Computed values

## Pb5Se7SnZn in R3m, no. 160, at p = 6 GPa
SOGGA11 results
volume: 24.4 Å³ per atom

## Al4Ir5Mn in P4/mmm, no. 123
DFT-LDA results
density of states within about 0.2 eV of the Fermi level: 0.277 states/eV per atom
spin polarisation near the Fermi level: 56.76 %
largest spin moment on one atom: 3.503 μB